Formula & Method & Remark & Result \\
\hline
cubic ZnS(110)/orthorhombic SrCO$_{3}$(001) heterojunction, lattice match 2 & r2SCAN+rVV10 with HSE06 band edges & - & valence band offset of ZnS with respect to SrCO$_{3}$ 1.50 eV; conduction band offset of ZnS with respect to SrCO$_{3}$ -1.50 eV \\
In0.5Ga0.5As/In0.9375Al0.0625P on InP(001) & HSE06+SOC & - & conduction band offset of In$_{0.9375}$Al$_{0.0625}$P with respect to In$_{0.5}$Ga$_{0.5}$As 0.379 eV; valence band offset of In$_{0.5}$Ga$_{0.5}$As with respect to In$_{0.9375}$Al$_{0.0625}$P 0.452 eV; theoretical bandgap of In$_{0.5}$Ga$_{0.5}$As 0.652 eV; theoretical bandgap of In$_{0.9375}$Al$_{0.0625}$P 1.48 eV \\
tetragonal Pd$_{4}$S(001) on top of cubic RbCaF$_{3}$(100) & r2SCAN+rVV10 & - & minimum interfacial distance 2.21 Å; interface dipole (ID) 1.53 eV \\
Ta(110) on CaZrO3(001) (orthorhombic perovskite structure) & r2SCAN+rVV10 & this method failed a lab check: a work of adhesion's change between two substrates & work of separation 2.25 J/m^2; metal–substrate work of adhesion W$_{a}$ (not exceeding 2σ_metal) 2.25 J/m^2; Young–Dupré contact angle 102 deg \\
monoclinic CaTiSiO$_{5}$(100) on top of cubic InP(111)B & r2SCAN+rVV10 & - & work of separation 0.579 J/m^2; minimum interfacial distance 2.10 Å; interface dipole (ID) -0.859 eV \\
cubic TiN(100) on top of chalcopyrite CuInTe$_{2}$(001) & r2SCAN+rVV10 & - & minimum interfacial distance 2.74 Å; interface dipole (ID) -2.71 eV \\
bcc K(110) on top of orthorhombic KO(110) & r2SCAN+rVV10 & this method failed a lab check: work of separation & work of separation 0.384 J/m^2 \\
cubic BaS(100) on top of cubic SrS(100) & r2SCAN+rVV10 & - & work of separation 0.334 J/m^2; minimum interfacial distance 3.37 Å; interface dipole (ID) -0.0539 eV \\
cubic VN(100) deposited on TiO$_{2}$(110) [P4$_{2}$/mnm] & r2SCAN+rVV10 with HSE06 band edges & this method failed a lab check: a barrier's change between two metals on one substrate & n-SBH 0.437 eV; p-SBH 2.94 eV \\
In$_{x}$Ga$_{1-x}$Sb (x = 0.4375)/InSb interface, strained to In$_{0.8125}$Al$_{0.1875}$Sb (001) & HSE06+SOC & a layer has next to no gap & conduction band offset of InSb with respect to In$_{0.4375}$Ga$_{0.5625}$Sb 0.117 eV; valence band offset of In$_{0.4375}$Ga$_{0.5625}$Sb with respect to InSb 0.0675 eV; theoretical bandgap of In$_{0.4375}$Ga$_{0.5625}$Sb -0.0865 eV; theoretical bandgap of InSb 0.0975 eV \\
P63/mmc AgCoO2(0001) on P63/mmc MoSe2(0001) & r2SCAN+rVV10 & - & work of separation 0.984 J/m^2; minimum interfacial distance 2.42 Å; interface dipole (ID) -0.354 eV \\
MoSc on amorphous ZrO2 & r2SCAN with HSE06 band edges & a learned potential made the glass; doubtful & p-SBH 4.30 eV \\